- Ba2SrZn3F12 in R-3m, #166: r2SCAN G 21.5 GPa, Young's modulus E 58.6 GPa, ν 0.36, ρ 4.99 g/cc, bulk modulus under hydrostatic loading 69.8 GPa, elastic anisotropy index Aᵁ 0.53
- K4OsO4 in C2/m, #12: r2SCAN G 16.7 GPa, Young's modulus E 43.0 GPa, ν 0.29, ρ 3.99 g/cc, bulk modulus under hydrostatic loading 30.8 GPa, elastic anisotropy index Aᵁ 2.5
- ordered Mg0.5Zn0.5SiO3 in C2/c, #15: r2SCAN G 65.9 GPa, Young's modulus E 162 GPa, ν 0.23, ρ 3.69 g/cc, bulk modulus under hydrostatic loading 89.5 GPa, elastic anisotropy index Aᵁ 0.83
- Ca6Sb3As in P21/c: r²SCAN+rVV10 G 14.6 GPa, Young's modulus E 38.4 GPa, ν 0.32, ρ 3.39 g/cc, bulk modulus under hydrostatic loading 34.2 GPa, elastic anisotropy index Aᵁ 0.72
- MnBr2 in P-3m1: r²SCAN+U+rVV10 G 11.8 GPa, Young's modulus E 30.1 GPa, ν 0.27, ρ 4.42 g/cc, bulk modulus under hydrostatic loading 19.6 GPa, elastic anisotropy index Aᵁ 2.4 [measured: density 4.385 g/cm³ (CdI2 type, 298 K, pycnometry in toluene), bulk modulus 18.7 GPa]
- rubidium pentasulfide in P212121, #19: r²SCAN+rVV10 G 8.3 GPa, Young's modulus E 21.4 GPa, ν 0.28, ρ 2.83 g/cc, bulk modulus under hydrostatic loading 16.2 GPa, elastic anisotropy index Aᵁ 0.24 [measured: density 2.618 g/cm³ (rhombic, 288 K)]
- TaVB4 in P6/mmm: r2SCAN G 226 GPa, Young's modulus E 533 GPa, ν 0.18, ρ 8.97 g/cc, bulk modulus under hydrostatic loading 269 GPa, elastic anisotropy index Aᵁ 0.38
- BaVO2(AsO4) in P21/c, #14: r2SCAN G 30.9 GPa, Young's modulus E 79.9 GPa, ν 0.29, ρ 4.56 g/cc, bulk modulus under hydrostatic loading 60.0 GPa, elastic anisotropy index Aᵁ 0.97